According to HSE06, cubic Rb2SiH6 in No. 225 (under biaxial strain of -2% in the (111) plane) has an effective mass of electrons of 0.44 m₀.
According to r²SCAN+rVV10, triclinic C22H12S4 in No. 2 (at 4 gigapascals) has an effective mass of electrons of 2.31 m₀.
At the r2SCAN level, monoclinic C4H5N2O3P in No. 14 (at 3 gigapascals) shows an effective mass of electrons of 2.13 m₀.
According to r2SCAN, monoclinic NaCuIn2Se2Te2 in No. 5 has an effective mass of electrons of 0.11 m₀.
At the rev-vdW-DF2 level, trigonal Hf2SnS2Se4 in No. 156 (at 2 gigapascals) (remark: doubtful: the gap is so narrow that the bands may be inverted) shows an effective mass of electrons of 0.40 m₀.
According to mTASK, rhombohedral ordered Ga0.2Al0.8P0.8As0.2 in No. 160 has an effective mass of electrons of 0.33 m₀.
At the MN15-L level, tetragonal PbBi2Ta2O9 in No. 139 shows an effective mass of electrons of 0.45 m₀.
At the WC level, tetragonal ordered Cs0.25Rb0.25K0.5SrBi in No. 107 (under biaxial strain of +1.6% in the (001) plane) shows an effective mass of electrons of 0.16 m₀.
According to HSE06, monoclinic Pb3STeSe in No. 12 (remark: doubtful) has an effective mass of electrons of 0.15 m₀.
At the HSE06 level, monoclinic CsGaSe2 in No. 15 shows an effective mass of electrons of 0.27 m₀.
According to r2SCAN, tetragonal ordered Mg0.6Hg0.4Se in No. 119 (biaxially strained by +1.5% in the (001) plane, cell otherwise fixed) has an effective mass of electrons of 0.14 m₀.
At the HSE06+D3 level, WSe2 in P-6m2 (+3% biaxial strain in the (0001) plane, other dimensions held) shows an effective mass of electrons of 0.39 m₀.
At the r²SCAN+rVV10 level, rhombohedral SnZr2S3Se3 in No. 146 shows an effective mass of electrons of 0.55 m₀.
According to r²SCAN+D3(BJ)-ATM, orthorhombic C12H8O4S4 in No. 20 (under biaxial strain of +2.4% in the (001) plane) has an effective mass of electrons of 2.02 m₀.
At the MS0 level, MgHg2Zn2Se5 in R3m (remark: doubtful: the gap is so narrow that the bands may be inverted) shows an effective mass of electrons of 0.05 m₀.
At the TASK level, cubic xenon in No. 229 shows an effective mass of electrons of 0.46 m₀.